DFT results

diffusion Monte Carlo on cohesion (with LDA's fixed nodes, against r²SCAN+rVV10) run on rhombohedral aluminum carbide finished: ΔE_coh (DMC − DFT) = -0.14 eV atom⁻¹